First-principles data

With r2SCAN+rVV10, we obtain for S substituting for Ni at the coincidence interface of Pnma NiSi(010) with two sheets of graphene (one solute atom per 1.13 nm², matched at 4:21 surface cells, rotated by 12.6°, graphene strained by 2.4% and 1%) (remark: not checked against measurements; an idealized interface, with no sites tried inside the graphene; the solute relaxes over 1 Å off that site) a solute binding energy at the most stable site relative to a substitutional site in bulk NiSi, negative if bound of -4.48 eV.
Calculations on methoxo(methyl)bis(methylcyclopentadienyl)hafnium adsorbed on a full inhibitor layer of butanal (bound by butanal → C4H7O* + ½ H2; 4.0 per nm²) on bare tungsten(110) (A = 1.48 nm² per cell) with transition-state theory on rev-vdW-DF2//r2SCAN+rVV10 (remark: not checked against measurements; with estimated vibrations) yield a log10 of the first-order rate constant for molecular desorption in s⁻¹ at 150 °C of 12.7.
Calculations on H₂O + Ge(OH)(GeH₃)₃ → GeH₄ + Ge(OH)₂(GeH₃)₂ (in water) (pure water as a continuum only, non-dissociated solutes at 1 mol/L) with ωB97M-V/SMD//B3LYP-D4 (remark: checked against only a few measurements) yield a Gibbs free energy of reaction at 25 °C of -13.0 kJ/mol and a ΔE_rxn (electronic) of 6.0 kJ/mol.
Calculations on the reaction MoO2(acac)2 → C10H13MoO6* + H* (by C-H scission; MoO2(acac)2 = bis(acetylacetonato)dioxomolybdenum) at a full inhibitor layer of aniline (bound by aniline → C6H6N* + ½ H2; 2.6 per nm²), less one molecule per cell, on bare molybdenum(110) (1.54 nm² supercell, gas pressure 10 Pa) with transition-state theory on r2SCAN+rVV10 (remark: not checked against measurements; with estimated vibrations) yield an Arrhenius activation energy E_a with the adsorbed state as initial state, T = 250 °C of 1.01 eV, a log10 A (s⁻¹), reaction from the adsorbed state, 250 °C of 13.1, a log10 of the surface reaction rate constant relative to the adsorbed state, k in s⁻¹, T = 250 °C of 3.3, a log10 of the reverse rate constant in s⁻¹ at 250 °C of 3.7 and a log10 of the reaction probability per surface collision at 250 °C of 0.0.
Calculations on tricarbonyl(trimethylenemethane)ruthenium adsorbed on a full inhibitor layer of trimethoxy(propyl)silane (bound by Si(nPr)(OMe)3 + H* → SiC5H13O2* + CH4O; 2.8 per nm²), less one molecule per cell, on amorphous SiO2 with 4.1 OH per nm² (1.45 nm² cell) with transition-state theory on HSE06-D3(BJ)//r2SCAN+rVV10 (remark: not checked against measurements; one patch of a glass that a learned potential made; the slab has a lower form; with estimated vibrations) yield an activation energy for molecular desorption from the Arrhenius equation at 250 °C of 0.73 eV, a log10 of the first-order rate constant for molecular desorption in s⁻¹ at 150 °C of 8.8, a log10 of the first-order rate constant for molecular desorption in s⁻¹ at 250 °C of 10.5 and a log10 of the first-order rate constant for molecular desorption in s⁻¹ at 350 °C of 11.6.
With r2SCAN meta-GGA, we obtain for a pair made of the hydrogen interstitial and the hydrogen interstitial in 4H-SiC (most favourable atomic arrangement for each defect charge) (remark: not checked against measurements) a relaxation volume ΔV_rel of the 0 charge state of 4.6 Å³, a rate of change of formation energy with (001) in-plane biaxial tensile strain at charge 0 of -132 meV/% and a strain derivative of the defect formation energy under uniaxial tension along [100], charge state 0 of -53 meV/%.
With PBEsol ΔSCF on r2SCAN+rVV10 geometries, we obtain for an O atom (bonded to C, and to Hf of the surface; O-C 1.28 Å, O-surface Hf 2.22 Å) of intact adsorbed Mo(CO)6 on surface-hydroxylated m-HfO₂(-111) (2.3 OH_t and 2.3 OH_br per nm²) (adsorption density 0.76 nm⁻²) (remark: not checked against measurements; a bond of the surface opens) a core-level O 1s binding-energy shift (relative to O bonded to C in gaseous hexacarbonylmolybdenum) of -3.24 eV.
With r2SCAN + one-dimensional multiphonon theory with HSE06 coupling, we obtain for F on N's site next to a vacancy of Ga in wurtzite GaN in P63mc (net spin 1 μB at charge 0 and 0 μB at charge -1) (remark: other routes probably dominate; depends on where the coupling is taken; such values missed their lab check badly, and real capture can be far faster) a direct NMP electron capture cross section, 300 K, charge state 0 of 3.1e-22 cm².
Calculations on the reaction O-[C3H9Si]* + Hf(NMe2)4 → O-Hf(NMe2)3* + [C3H9Si]NMe2 (Hf(NMe2)4 = tetrakis(dimethylamido)hafnium) at a full inhibitor layer of (dimethylamino)trimethylsilane (bound by SiMe3(NMe2) + H* → SiC3H9* + C2H7N; 2.0 per nm²) on β-Si3N4(0001) with 6.0 OH and 6.0 NH per nm² (1.50 nm² cell) with ωB97M-V//r2SCAN+rVV10 (remark: not checked against measurements; the slab has a lower form) yield a reaction energy with the products still adsorbed, referenced to the separated reactants of 0.81 eV and an energy of the separated products relative to the separated reactants of -0.78 eV.
With r2SCAN+rVV10, we obtain for monoclinic Hf₀.₅Zr₀.₅O₂ (P21/c) alloyed with Si at 6.25% of the metal sites (lattice-matched to the polar phase's (111) plane under +3% biaxial strain, own minimum-energy orientation, cation disorder from a single Hf₁₅Zr₁₅Si₂O₆₄ SQS) a mean net Bader charge of Si of 3.28 e, a mean net Bader charge of Hf of 2.72 e, a mean net Bader charge of Zr of 2.68 e and a mean net Bader charge of O of -1.37 e.
Calculations on SiH₂SiH₂(ads) on TaSi₂(10-12) with Si termination with rev-vdW-DF2 (remark: an adsorbate has partly split) yield an adsorbate net charge from Bader charge analysis of -0.38 e, a work-function difference between the surface with and without the adsorbate, one adsorbate per 1.53 nm² of -0.17 eV and a highest harmonic vibrational frequency of the adsorbate of 2113 cm⁻¹.
Calculations on CO2 adsorbed on bare NiAl(110) (coverage 1.08 per nm², reacted: split into O (on Al and Ni) and CO (on Ni), 1 C-O bond opened) with rev-vdW-DF2 (remark: the same calculation in r2SCAN+rVV10 missed its lab check; other products may be lower) yield an E_ads for reactive adsorption from the gas phase (negative if exothermic) of -1.34 eV.
Calculations on the surface reaction AlHI₂* → AlHI* + I* on the Al-terminated γ-TiAl(110) surface with optB88-vdW//rev-vdW-DF2 (remark: this method puts whole depositions too far uphill) yield a surface reaction energy ΔE, each adsorbate in its own cell of 0.21 eV.
Calculations on the aqueous cleavage of the Si-O bond of Si(OH)3-OAs(OH)2 (a cluster model of arsenic-doped oxide) by HF with H3O⁺ (3 further explicit waters, etchant at 1 mol/L, its parts already together, associative path) with ωB97M-V/C-PCM//B3LYP-D4 (remark: this method missed its lab check; in ωB97M-V/SMD it lies below a neighboring minimum, so is no barrier from that side) yield a TS3 free energy referenced to the free reactants (H transfer, 25 °C) of 34.0 kJ/mol.
With harmonic transition-state theory on optB88-vdW//rev-vdW-DF2, we obtain for the reaction SiHCl2* → SiHCl* + Cl* on Sc/Si-terminated ScSi(010) (axes c < a < b) (remark: the same calculation in rev-vdW-DF2 missed its lab check on barriers; the program warned about an electronic state; no saddle was found on the path; a reactant or product has no intact minimum; further bonds break past the saddle) a log10(k_rev/s⁻¹) at 300 °C, per site at unit coverages of 7.6.
With r2SCAN-D4//ωB97X-D3(BJ), we obtain for the complex of WCl₄ with SiCl₄ produced in the gas-phase abstraction reaction between WCl₅ and SiCl₃ (spin triplet) (remark: not checked against measurements; strong spin-orbit coupling is left out) a ΔH_298 with respect to the isolated reactants of -178.5 kJ/mol.
Calculations on Si–C bond cleavage in the SiC or SiCO cluster model Si(OH)₃-CH(SiH₃)₂ by F⁻ in aqueous solution (associative pathway, 3 additional explicit waters, etchant concentration 1 mol/L) with ωB97M-V/SMD//B3LYP-D4 (remark: this method missed its lab check; the change with temperature is unreliable) yield an activation free energy at 80 °C (largest rise from the reactants or any earlier minimum) of 118.3 kJ/mol and a log10 of the per-bond transition state theory rate in s⁻¹ at 80 °C in 1 M etchant of -4.6.
With ωB97M-V//ωB97X-D3(BJ), we obtain for the gas-phase dissociation GeH2(OMe2)⁻ (in loosely held pieces) → GeH2⁻ + Me2O (remark: not checked against measurements) an energy of dissociation at 0 K of 0.23 eV.
Calculations on hydrogen interstitial defect in a-In-Zn-O, In/Zn = 2/1 (charge +1 (hydroxyl), O–Zn bond length 1.99 Å, O–In 2.30 and 2.46 Å, H to next O 1.99 Å) with r2SCAN meta-GGA (remark: a learned potential made the glass; this method's wavenumbers just missed their lab check) yield an ω(O-H), harmonic stretch of 3394 cm⁻¹, a d_O-H of 0.983 angstrom and a Bader charge on H of 0.59 e.
With LC-ωPBE-D3(BJ)/SMD//B3LYP-D4, we obtain for the aqueous reaction H3PO4 + Nb(O)(OH)2(NHNb(O)(OH)2) → P(O)(OH)2(ONb(O)(OH)2) + Nb(O)(OH)2(NH2) (pure water as a continuum only, non-dissociated solutes at 1 mol/L) (remark: checked against only a few measurements) a Gibbs free energy of reaction at 25 °C of -73.7 kJ/mol.
Calculations on aqueous-phase scission of the silicon–oxygen bond in Si(OH)F₂-OSiH₃ (a molecular model for SiO₂) by the H₂PO₄⁻ ion (associative pathway, 3 additional explicit waters, etchant concentration 1 mol/L) with PBE0-D3(BJ)/SMD//B3LYP-D4 (remark: this method missed its lab check) yield a ΔG_RC relative to isolated reactants (T = 25 °C) of -0.7 kJ/mol, a ΔG‡(TS1) vs. separated reactants (Si–O formation, 25 °C) of 9.4 kJ/mol, a Gibbs free energy change for forming the intermediate adduct from the separated reactants at 25 °C of 1.4 kJ/mol, a G_rel of transition state 2 (H transfer and Si–O bond rupture, 25 °C, zero at the isolated reactants) of 32.3 kJ/mol and a ΔG(separated reactants → product complex) at 25 °C of 5.9 kJ/mol.
Calculations on rhombohedral Ba₂N in R-3m, #166 (r2SCAN lattice parameters and atomic positions) with PBEsol + Boltzmann transport with a constant mean free path (remark: the same calculation in r2SCAN missed its lab check; without dispersion, so weakly bound layers or chains may lie too far apart; so anisotropic that a polycrystal's value can lie far from the mean) yield a normal Hall coefficient at 295 K (low field along a, negative for n-type conduction) of -10.5 ×10⁻¹⁰ m³/C, a low-field ordinary Hall coeff. (295 K, B ∥ c, n-type negative) of -0.516 ×10⁻¹⁰ m³/C and a low-field ordinary Hall constant at 295 K, averaged over field directions (positive if hole-like) of -7.16 ×10⁻¹⁰ m³/C.
Calculations on an O atom (bonded to 4 In; 2.92 Å from the defect) at an O vacancy holding one H (charge -1; as H on metal; the missing O was bonded to 1 In and 2 Ga; nearest metals Zn at 1.7 Å, In at 1.8 Å, In at 2.3 Å, In at 2.4 Å and Ga at 3.5 Å) in amorphous In-Ga-Zn oxide (In:Ga:Zn = 4:1:1) with r2SCAN meta-GGA (remark: such values missed their lab check; a learned potential made the glass; metals trap two of the electrons, and in HSE06 such forms are almost never as stable as charge +1) yield an oxygen-17 quadrupolar coupling C_Q of 2.13 MHz and an electric-field-gradient (EFG) asymmetry η of 0.68.
Calculations on a freestanding 1.24-nm-thick (100)-oriented thin film of cubic Au in Fm-3m, #225 (thickness of 6 atomic planes) with r2SCAN meta-GGA yield a density of states at the Fermi level of 0.265 states/(eV atom).
Calculations on the oxidation of the Si-Si bond in the SiGe cluster model SiH(GeH₃)(SiH₃)-SiH₃ by aqueous H₂O₂ (stepwise oxidation mechanism, 3 additional explicit waters, etchant concentration 1 mol/L) with ωB97M-V/SMD//B3LYP-D4 (remark: this method missed its lab check) yield a gas-phase electronic contribution to ΔG‡ at 25 °C of 65.2 kJ/mol, a solvation part of ΔG_act (continuum model, T = 25 °C) of 10.1 kJ/mol, a zero-point energy contribution to the Gibbs free energy of activation at 25 °C of 0.8 kJ/mol, a thermal enthalpy contribution to the Gibbs free energy of activation at 25 °C of -4.2 kJ/mol and a −TΔ‡S (25 °C) of 62.2 kJ/mol.
With r2SCAN+rVV10, we obtain for the band of the umbrella of CH3 bonded to Si (3 modes per cell) at the reacting site after the step Ge-H* + SiMe3(NMe2) → Ge-SiMe3* + HNMe2 on Ge(100)-(2×1):H with one H bonded to each Ge of every dimer (in-plane cell area of 1.3 nm²) (remark: the product may have lower forms) an intensity-weighted band centre (harmonic) of 1257 cm⁻¹ and a harmonic wavenumber with deuterium substituted for hydrogen of 995 cm⁻¹.
With harmonic transition-state theory on rev-vdW-DF2, we obtain for the decomposition of chemisorbed or physisorbed SiFI₂ to surface-bound SiFI and I on Ni/Si-terminated NiSi(111) (remark: this method missed its lab check on barriers; the surface itself rearranges; an adsorbate has partly split) a log10(k_rev/s⁻¹) at 300 °C, per site at unit coverages of 5.9.
Calculations on an extra Li atom in amorphous TaN (relaxed from the largest voids, mean over sites) with RPBE on r2SCAN geometries (remark: not checked against measurements; a learned potential made the glass; the glass settled further at some sites) yield a dissolution energy relative to bulk Li of -0.56 eV.
With r2SCAN meta-GGA, we obtain for an O atom (bonded to 3 In and 1 Zn; 2.80 Å from the defect) at an O vacancy holding two H (charge 0; as two H on metals; the missing O was bonded to 2 Ga and 1 Zn; nearest metals Ga at 1.7 Å, Ga at 1.9 Å, Zn at 2.0 Å, Zn at 3.8 Å and In at 3.9 Å) in amorphous InGaZnO₄ (a-InGaZnO₄) (remark: such values missed their lab check; a learned potential made the glass) an oxygen-17 quadrupolar coupling C_Q of -1.71 MHz and an electric-field-gradient (EFG) asymmetry η of 0.42.
With r2SCAN meta-GGA, we obtain for cubic InP in F-43m, #216 (under equibiaxial tensile strain in the (110) plane, relaxed along the normal) a relative volume change at 0.8% biaxial strain of 1.1 %, a relative volume change at 2% biaxial strain of 2.7 %, a relative volume change at 4% biaxial strain of 5.6 %, a relative volume change at 6% biaxial strain of 8.8 %, a relative volume change at 8% biaxial strain of 12.2 % and a relative volume change at 10% biaxial strain of 15.7 %.
With r2SCAN+rVV10, we obtain for Hf₀.₅Zr₀.₅O₂ in the antipolar Pbca phase with Ge substituting on 6.25% of cation sites and uncompensated V_O on 3.12% of O sites (σ = 0, single SQS configuration, Hf₁₅Zr₁₅Ge₂O₆₂) (remark: not checked against measurements) a minimum pseudocubic lattice parameter of 5.001 angstrom, a median of the three pseudocubic lattice parameters of 5.089 angstrom and a largest pseudocubic lattice parameter of 5.252 angstrom.
Calculations on an O atom (bonded to 1 In and 4 Zn; to 4 Zn without the defect; 3.32 Å from the defect) at an O vacancy (charge +2; the missing O was bonded to 2 Ga and 1 Zn; nearest metals Zn at 2.6 Å, Ga at 3.0 Å, Zn at 3.1 Å, Ga at 3.1 Å and In at 3.1 Å) in amorphous In-Ga-Zn oxide (In:Ga:Zn = 1:1:4) with HSE06 on r2SCAN geometries (remark: such values missed their lab check; a learned potential made the glass; includes a lasting rearrangement of the glass) yield an oxygen-17 quadrupolar coupling C_Q of 2.66 MHz.